First-principles data

Calculations on Ir(C2H4) on I/Ir(111) at an I precoverage of 3.9 atoms/nm² (slab area 1.03 × 10⁻¹⁴ cm² per cell) with rev-vdW-DF2 yield a net charge of the adsorbed species by Bader analysis of 0.01 e, a Δφ on adsorption of 0.02 eV and a highest-frequency harmonic mode of the adsorbate of 3101 cm^-1.
Calculations on B2H6 adsorbed on amorphous Al2O3 with 7.2 F per nm² (molecularly adsorbed at 0.90 per nm²) with r2SCAN+rVV10 (remark: one small patch, and a learned potential made the glass; the surface is metastable, as it has a lower form) yield a net charge of the adsorbed species by Bader partitioning of 0.02 e and an adsorption-induced vacuum level shift of -0.44 eV.
Calculations on CH3CHCHC adsorbed on Si-terminated tetragonal WSi2(112) with rev-vdW-DF2 yield a net charge of the adsorbed species by Bader analysis of -2.19 e, a ΔΦ upon adsorption (1 adsorbate per 1.24 nm²) of -0.34 eV and a highest-frequency harmonic mode of the adsorbate of 3008 cm^-1.
With rev-vdW-DF2, we obtain for surface-bound CH2CHCHCH on aluminum-terminated θ-CuAl2(001) a net charge of the adsorbed species by Bader analysis of -2.15 e, a ΔΦ upon adsorption (1 adsorbate per 1.46 nm²) of -0.19 eV and a highest-frequency harmonic mode of the adsorbate of 3059 cm^-1.
With rev-vdW-DF2, we obtain for Ni(iPr-dad) adsorbed on Ni(111) (iPr-dad: 1,4-diisopropyl-1,4-diazabutadiene) a net charge of the adsorbed species by Bader analysis of -0.02 e, a ΔΦ upon adsorption (1 adsorbate per 1.32 nm²) of -1.17 eV and a highest-frequency harmonic mode of the adsorbate of 3044 cm^-1.
Calculations on HCO adsorbed on Si-terminated t-MoSi2(112) with rev-vdW-DF2 yield a net charge of the adsorbed species by Bader analysis of -1.66 e, a ΔΦ upon adsorption (1 adsorbate per 1.24 nm²) of 0.08 eV and a highest-frequency harmonic mode of the adsorbate of 2965 cm^-1.
With rev-vdW-DF2, we obtain for adsorbed CCHCHCCC on Al/Ir-terminated IrAl(110) a net charge of the adsorbed species by Bader analysis of -2.12 e, a ΔΦ upon adsorption (1 adsorbate per 1.02 nm²) of -0.45 eV and a highest-frequency harmonic mode of the adsorbate of 3075 cm^-1.
With r2SCAN+rVV10, we obtain for atomic H adsorbed on bare tetragonal SrTiO3(001), SrO-ended (at an adsorbate coverage of 0.83 per square nanometre) (remark: a self-trapped state could be lower; the gap nearly closes, so it's sensitive to the cell and method; the real surface's reconstruction is left out; a bond of the surface opens) a net charge of the adsorbed species by Bader partitioning of 0.50 e, an adsorption-induced vacuum level shift of -0.12 eV and an adsorbate magnetic moment, Hirshfeld spin analysis, magnitude of 0.00 Bohr magnetons.
With rev-vdW-DF2, we obtain for W(110) with adsorbed AlH(N(CH3)3) a net charge of the adsorbed species by Bader analysis of 0.64 e, a ΔΦ upon adsorption (1 adsorbate per 1.14 nm²) of -1.96 eV and a highest-frequency harmonic mode of the adsorbate of 3043 cm^-1.
With rev-vdW-DF2, we obtain for adsorbed CH2CNCH2 on Ni/Si-terminated NiSi(111) (remark: the surface itself rearranges) a net charge of the adsorbed species by Bader analysis of -1.81 e, a ΔΦ upon adsorption (1 adsorbate per 1.16 nm²) of -0.53 eV and a highest-frequency harmonic mode of the adsorbate of 3050 cm^-1.
With r2SCAN+rVV10, we obtain for CF on the (101) face of low-cristobalite SiO2 bearing 4.9 single silanol groups per nm² (molecularly adsorbed at 0.61 per nm²) (remark: at best metastable, as a reacted form is lower in r2SCAN+rVV10) a net charge of the adsorbed species by Bader partitioning of -0.06 e, an adsorption-induced vacuum level shift of 0.12 eV and an adsorbate magnetic moment, Hirshfeld spin analysis, magnitude of 0.88 Bohr magnetons.
With r2SCAN+rVV10, we obtain for hydroxylated monoclinic ZrO2(-111) (4.5 bridging OH per nm²) with adsorbed XeF2 (molecularly adsorbed at 0.75 per nm²) (remark: at best metastable, as a reacted form is lower in r2SCAN+rVV10) a net charge of the adsorbed species by Bader partitioning of -0.01 e and an adsorption-induced vacuum level shift of -0.13 eV.
With rev-vdW-DF2, we obtain for Mo(CO)3 adsorbed on the Mo(321) surface a net charge of the adsorbed species by Bader analysis of -3.09 e, a ΔΦ upon adsorption (1 adsorbate per 1.11 nm²) of 0.29 eV and a highest-frequency harmonic mode of the adsorbate of 1276 cm^-1.
Calculations on atomic F adsorbed on aminated monoclinic HfO2(001), with 3.8 bridging NH2 and 3.8 bridging OH per nm² (at an adsorbate coverage of 0.95 per square nanometre) with r2SCAN+rVV10 (remark: the surface is metastable, as it has a lower form; a bond of the surface opens) yield a net charge of the adsorbed species by Bader partitioning of -0.78 e, an adsorption-induced vacuum level shift of -0.26 eV and an adsorbate magnetic moment, Hirshfeld spin analysis, magnitude of 0.00 Bohr magnetons.
With r2SCAN+rVV10, we obtain for (2,4-dimethylpentadienyl)(ethylcyclopentadienyl)ruthenium adsorbed on Ru(0001), with a quarter layer of O in hcp hollows (2×2) (molecularly adsorbed at 0.99 per nm²) a net charge of the adsorbed species by Bader partitioning of 0.24 e and a ΔΦ of -1.93 eV.
Calculations on hexafluoroacetylacetone (enol) adsorbed on bare Co(0001) (molecularly adsorbed at 0.68 per nm²) with r2SCAN+rVV10 yield a net charge of the adsorbed species by Bader partitioning of -1.22 e, a ΔΦ of -0.07 eV and an adsorbate magnetic moment, Hirshfeld spin analysis, magnitude of 0.12 Bohr magnetons.
With r2SCAN+rVV10, we obtain for ZrCl4 adsorbed on TiN(111), with a full layer of O in the places of the next N (coverage 1.08 per nm², intact) (remark: an idealized termination; at best metastable, as a reacted form is lower in r2SCAN+rVV10) a net charge of the adsorbed species by Bader partitioning of 0.02 e and a ΔΦ of 0.10 eV.
With r2SCAN+rVV10, we obtain for EtSH adsorbed on Si(110), with one H on each top Si atom (molecularly adsorbed at 0.80 per nm²) a net charge of the adsorbed species by Bader partitioning of 0.00 e and an adsorption-induced vacuum level shift of 0.07 eV.
With rev-vdW-DF2, we obtain for NiCp adsorbed on Al/Ni-terminated NiAl(110) precovered with 2.1 I per nm² (slab area 0.94 × 10⁻¹⁴ cm² per cell) a net charge of the adsorbed species by Bader analysis of -0.61 e, a Δφ on adsorption of -0.19 eV and a highest-frequency harmonic mode of the adsorbate of 3152 cm^-1.
With rev-vdW-DF2, we obtain for Ni(tmeda)Cl adsorbed on Ni-terminated δ-Ni2Si(100) (axes b < a < c) (tmeda: tetramethylethylenediamine) (remark: some starts fell apart, so it may be short-lived) a net charge of the adsorbed species by Bader analysis of -0.21 e, a ΔΦ upon adsorption (1 adsorbate per 1.57 nm²) of -1.18 eV and a highest-frequency harmonic mode of the adsorbate of 3054 cm^-1.
With r2SCAN+rVV10, we obtain for W(NtBu)2(NMe2)2 adsorbed on a free monolayer of h-BN (molecularly adsorbed at 0.74 per nm²) a net charge of the adsorbed species by Bader partitioning of 0.00 e and an adsorption-induced vacuum level shift of -0.09 eV.
With rev-vdW-DF2, we obtain for CuO(iPr-amd) adsorbed on Cu(111) (iPr-amd: N,N'-diisopropylacetamidinate) a net charge of the adsorbed species by Bader analysis of -0.88 e, a ΔΦ upon adsorption (1 adsorbate per 1.41 nm²) of -0.99 eV and a highest-frequency harmonic mode of the adsorbate of 3076 cm^-1.
With rev-vdW-DF2, we obtain for OH adsorbed on Ru/Si-terminated CsCl-type RuSi(110) a net charge of the adsorbed species by Bader analysis of -0.81 e, a ΔΦ upon adsorption (1 adsorbate per 0.97 nm²) of -0.04 eV and a highest-frequency harmonic mode of the adsorbate of 3679 cm^-1.
Calculations on CHCHCHCHC adsorbed on the Rh(111) surface with rev-vdW-DF2 yield a net charge of the adsorbed species by Bader analysis of -0.48 e, a ΔΦ upon adsorption (1 adsorbate per 1.01 nm²) of -0.74 eV and a highest-frequency harmonic mode of the adsorbate of 3064 cm^-1.
Calculations on adsorbed CCN on Al/Sc-terminated Al3Sc(111) with rev-vdW-DF2 yield a net charge of the adsorbed species by Bader analysis of -2.40 e, a ΔΦ upon adsorption (1 adsorbate per 1.16 nm²) of 0.13 eV and a highest-frequency harmonic mode of the adsorbate of 1742 cm^-1.
Calculations on AlCl3 adsorbed on AlN(10-10), with one F on each top Al and one H on each top N (molecularly adsorbed at 1.08 per nm²) with r2SCAN+rVV10 yield a net charge of the adsorbed species by Bader partitioning of 0.06 e and an adsorption-induced vacuum level shift of 0.70 eV.
Calculations on cyclo[CCCHCHCH] adsorbed on Mo/N-terminated β-Mo2N(001) with rev-vdW-DF2 yield a net charge of the adsorbed species by Bader analysis of -1.16 e, a ΔΦ upon adsorption (1 adsorbate per 1.08 nm²) of -0.01 eV and a highest-frequency harmonic mode of the adsorbate of 3102 cm^-1.
With r2SCAN+rVV10, we obtain for HF adsorbed on hydroxylated anatase TiO2(001), with 4.7 terminal OH per nm² (coverage 0.78 per nm², intact) (remark: the real surface's reconstruction is left out; at best metastable, as a reacted form is lower in r2SCAN+rVV10) a net charge of the adsorbed species by Bader partitioning of -0.04 e and an adsorption-induced vacuum level shift of 0.30 eV.
Calculations on B2H6 on a-Si3N4 with 4.3 NH2 and 4.3 NH per nm² (molecularly adsorbed at 0.86 per nm²) with r2SCAN+rVV10 (remark: one small patch, and a learned potential made the glass; the surface is metastable, as it has a lower form; at best metastable, as a reacted form is lower in r2SCAN+rVV10) yield a net charge of the adsorbed species by Bader partitioning of -0.03 e and an adsorption-induced vacuum level shift of 0.17 eV.
With rev-vdW-DF2, we obtain for HCO adsorbed on the Pt(111) surface a net charge of the adsorbed species by Bader analysis of 0.02 e, a ΔΦ upon adsorption (1 adsorbate per 1.29 nm²) of -0.08 eV and a highest-frequency harmonic mode of the adsorbate of 2801 cm^-1.
Calculations on SiCl4 on the wurtzite ZnO(10-10) facet, hydroxylated with 3.0 terminal and 3.0 bridging OH per nm² and carrying 3.0 H2O per nm² (molecularly adsorbed at 0.75 per nm²) with r2SCAN+rVV10 (remark: partly dissociated, with a bond stretched by over 18%; at best metastable, as a reacted form is lower in r2SCAN+rVV10; a bond of the surface opens) yield a net charge of the adsorbed species by Bader partitioning of 0.12 e and an adsorption-induced vacuum level shift of 0.83 eV.
Calculations on thiophene adsorbed on bare CoSi2(111), ending in a Si-Co-Si trilayer (molecularly adsorbed at 0.91 per nm²) with r2SCAN+rVV10 yield a net charge of the adsorbed species by Bader partitioning of -1.08 e and a ΔΦ of -0.96 eV.